Within DFT-r2SCAN, RuIrF6 (R-3) is found to have a mean atoms-in-molecules (AIM) charge on Ru of 1.83 e, a mean atoms-in-molecules (AIM) charge on Ir of 1.81 e and a mean atoms-in-molecules (AIM) charge on F of -0.61 e.

BaSc2Bi2 (I4/mmm, No. 139) was studied in r²SCAN+rVV10, where its mean atoms-in-molecules (AIM) charge on Ba equals 1.31 e, its mean atoms-in-molecules (AIM) charge on Sc equals 1.26 e and its mean atoms-in-molecules (AIM) charge on Bi equals -1.92 e.

Within r²SCAN+rVV10, Sr2Mg2Bi3 (C2/m, No. 12) is found to have a mean atoms-in-molecules (AIM) charge on Sr of 1.40 e, a mean atoms-in-molecules (AIM) charge on Mg of 1.50 e and a mean atoms-in-molecules (AIM) charge on Bi of -1.93 e.

MnVF5 (Immm, No. 71) was studied in r²SCAN+U, where its mean atoms-in-molecules (AIM) charge on Mn equals 1.69 e, its mean atoms-in-molecules (AIM) charge on V equals 2.15 e and its mean atoms-in-molecules (AIM) charge on F equals -0.77 e.

Within DFT-r2SCAN, La5ON4 (Immm, No. 71) is found to have a mean atoms-in-molecules (AIM) charge on La of 1.76 e, a mean atoms-in-molecules (AIM) charge on O of -1.45 e and a mean atoms-in-molecules (AIM) charge on N of -1.83 e.

Within DFT-r2SCAN, Sr2CuGa3Al4 (P-4m2, No. 115) is found to have a mean atoms-in-molecules (AIM) charge on Sr of 1.33 e, a mean atoms-in-molecules (AIM) charge on Cu of -1.08 e, a mean atoms-in-molecules (AIM) charge on Ga of -1.76 e and a mean atoms-in-molecules (AIM) charge on Al of 0.93 e.

Cu3MnSe2S2 (C2, No. 5) was studied in DFT-r2SCAN, where its mean atoms-in-molecules (AIM) charge on Cu equals 0.58 e, its mean atoms-in-molecules (AIM) charge on Mn equals 1.16 e, its mean atoms-in-molecules (AIM) charge on Se equals -0.63 e and its mean atoms-in-molecules (AIM) charge on S equals -0.82 e.

TiTaMoCo (F-43m) was studied in DFT-r2SCAN, where its mean atoms-in-molecules (AIM) charge on Ti equals 1.29 e, its mean atoms-in-molecules (AIM) charge on Ta equals 0.62 e, its mean atoms-in-molecules (AIM) charge on Mo equals -0.95 e and its mean atoms-in-molecules (AIM) charge on Co equals -0.96 e.

Within DFT-r2SCAN, Ag3ZnIn (P-1, No. 2) is found to have a mean atoms-in-molecules (AIM) charge on Ag of -0.18 e, a mean atoms-in-molecules (AIM) charge on Zn of 0.23 e and a mean atoms-in-molecules (AIM) charge on In of 0.31 e.

Within r²SCAN+rVV10, CaYTe2 (R-3m) is found to have a mean atoms-in-molecules (AIM) charge on Ca of 1.41 e, a mean atoms-in-molecules (AIM) charge on Y of 1.69 e and a mean atoms-in-molecules (AIM) charge on Te of -1.55 e.

Within DFT-r2SCAN, LaNi2RhGa4 (R-3m, No. 166) is found to have a mean atoms-in-molecules (AIM) charge on La of 1.44 e, a mean atoms-in-molecules (AIM) charge on Ni of -0.43 e, a mean atoms-in-molecules (AIM) charge on Rh of -0.78 e and a mean atoms-in-molecules (AIM) charge on Ga of 0.05 e.

Ta4Pt5Sn5 (I-4, No. 82) was studied in DFT-r2SCAN, where its mean atoms-in-molecules (AIM) charge on Ta equals 1.56 e, its mean atoms-in-molecules (AIM) charge on Pt equals -1.74 e and its mean atoms-in-molecules (AIM) charge on Sn equals 0.49 e.

YCoGe3 (I4mm, No. 107) was studied in DFT-r2SCAN, where its mean atoms-in-molecules (AIM) charge on Y equals 1.72 e, its mean atoms-in-molecules (AIM) charge on Co equals -0.54 e and its mean atoms-in-molecules (AIM) charge on Ge equals -0.40 e.

Zr3Pt2CuAl3 (P-62m, No. 189) was studied in DFT-r2SCAN, where its mean atoms-in-molecules (AIM) charge on Zr equals 1.68 e, its mean atoms-in-molecules (AIM) charge on Pt equals -2.97 e, its mean atoms-in-molecules (AIM) charge on Cu equals -2.76 e and its mean atoms-in-molecules (AIM) charge on Al equals 1.22 e.

Zr3NiRhPtAl3 (P-6, No. 174) was studied in DFT-r2SCAN, where its mean atoms-in-molecules (AIM) charge on Zr equals 1.62 e, its mean atoms-in-molecules (AIM) charge on Ni equals -2.99 e, its mean atoms-in-molecules (AIM) charge on Rh equals -2.49 e, its mean atoms-in-molecules (AIM) charge on Pt equals -2.78 e and its mean atoms-in-molecules (AIM) charge on Al equals 1.14 e.

C28H22Cl2CuN6O2S2 (P-1, No. 2) was studied in r²SCAN+rVV10, where its mean atoms-in-molecules (AIM) charge on Cl equals -0.64 e.

FeAmI6 (C2/m, No. 12) was studied in r²SCAN+U+rVV10, where its mean atoms-in-molecules (AIM) charge on Fe equals 1.04 e, its mean atoms-in-molecules (AIM) charge on Am equals 1.64 e and its mean atoms-in-molecules (AIM) charge on I equals -0.45 e.

C12H12BIN8Pb (P-1) was studied in r²SCAN+rVV10, where its mean atoms-in-molecules (AIM) charge on Pb equals 1.27 e, its mean atoms-in-molecules (AIM) charge on B equals 2.32 e, its mean atoms-in-molecules (AIM) charge on C equals 0.61 e, its mean atoms-in-molecules (AIM) charge on N equals -1.44 e, its mean atoms-in-molecules (AIM) charge on H equals 0.11 e and its mean atoms-in-molecules (AIM) charge on I equals -0.68 e.

Within DFT-r2SCAN, Sc3In2Al (P4/mmm, No. 123) is found to have a mean atoms-in-molecules (AIM) charge on Sc of 1.26 e, a mean atoms-in-molecules (AIM) charge on In of -1.20 e and a mean atoms-in-molecules (AIM) charge on Al of -1.36 e.

Within DFT-r2SCAN, La6Pd2In (Immm) is found to have a mean atoms-in-molecules (AIM) charge on La of 0.87 e, a mean atoms-in-molecules (AIM) charge on Pd of -1.73 e and a mean atoms-in-molecules (AIM) charge on In of -1.77 e.

Within r²SCAN+rVV10, C7H19Cl2CuN3 (P-1, No. 2) is found to have a mean atoms-in-molecules (AIM) charge on N of -1.10 e, a mean atoms-in-molecules (AIM) charge on H of 0.12 e, a mean atoms-in-molecules (AIM) charge on Cu of 1.01 e, a mean atoms-in-molecules (AIM) charge on C of 0.22 e and a mean atoms-in-molecules (AIM) charge on Cl of -0.73 e.

L21 CeCu2In was studied in DFT-r2SCAN, where its mean atoms-in-molecules (AIM) charge on Ce equals 1.31 e, its mean atoms-in-molecules (AIM) charge on Cu equals -0.55 e and its mean atoms-in-molecules (AIM) charge on In equals -0.21 e.

ordered MgIn0.5Ga2.5 (Pbam, No. 55) was studied in DFT-r2SCAN, where its mean atoms-in-molecules (AIM) charge on Mg equals 1.56 e, its mean atoms-in-molecules (AIM) charge on In equals -0.37 e and its mean atoms-in-molecules (AIM) charge on Ga equals -0.55 e.

Within DFT-r2SCAN, CsKNi(CN)4 (C2/c) is found to have a mean atoms-in-molecules (AIM) charge on Cs of 0.91 e, a mean atoms-in-molecules (AIM) charge on K of 0.89 e, a mean atoms-in-molecules (AIM) charge on Ni of 0.77 e, a mean atoms-in-molecules (AIM) charge on C of 0.82 e and a mean atoms-in-molecules (AIM) charge on N of -1.46 e.

Within DFT-r2SCAN, Sr2Zn3In4Al (P-4m2) is found to have a mean atoms-in-molecules (AIM) charge on Sr of 1.38 e, a mean atoms-in-molecules (AIM) charge on Zn of -0.36 e, a mean atoms-in-molecules (AIM) charge on In of -0.55 e and a mean atoms-in-molecules (AIM) charge on Al of 0.54 e.

DyZn12 (I4/mmm) was studied in DFT-r2SCAN, where its mean atoms-in-molecules (AIM) charge on Dy equals 1.50 e and its mean atoms-in-molecules (AIM) charge on Zn equals -0.13 e.

Within DFT-r2SCAN, Y6SiP2Se3 (C2/m) is found to have a mean atoms-in-molecules (AIM) charge on Y of 1.78 e, a mean atoms-in-molecules (AIM) charge on Si of -2.14 e, a mean atoms-in-molecules (AIM) charge on P of -2.02 e and a mean atoms-in-molecules (AIM) charge on Se of -1.50 e.

Within DFT-r2SCAN, Sr3Al3NbSi2O14 (P321, No. 150) is found to have a mean atoms-in-molecules (AIM) charge on Sr of 1.68 e, a mean atoms-in-molecules (AIM) charge on Al of 2.57 e, a mean atoms-in-molecules (AIM) charge on Nb of 2.93 e, a mean atoms-in-molecules (AIM) charge on Si of 3.31 e and a mean atoms-in-molecules (AIM) charge on O of -1.59 e.

NaIBr3 (P-1, No. 2) was studied in r²SCAN+rVV10, where its mean atoms-in-molecules (AIM) charge on Na equals 0.89 e, its mean atoms-in-molecules (AIM) charge on I equals 0.30 e and its mean atoms-in-molecules (AIM) charge on Br equals -0.39 e.

Within r²SCAN+rVV10, Cd2PtBr8 (C2/m, No. 12) is found to have a mean atoms-in-molecules (AIM) charge on Cd of 1.04 e, a mean atoms-in-molecules (AIM) charge on Pt of 0.64 e and a mean atoms-in-molecules (AIM) charge on Br of -0.34 e.

Within DFT-r2SCAN, ordered Sr0.8Ca0.2F2 (I4/m, No. 87) is found to have a mean atoms-in-molecules (AIM) charge on Sr of 1.72 e, a mean atoms-in-molecules (AIM) charge on Ca of 1.71 e and a mean atoms-in-molecules (AIM) charge on F of -0.86 e.

Within DFT-r2SCAN, K3GdF6 (P2_1/c, No. 14) is found to have a mean atoms-in-molecules (AIM) charge on K of 0.90 e, a mean atoms-in-molecules (AIM) charge on Gd of 2.30 e and a mean atoms-in-molecules (AIM) charge on F of -0.83 e.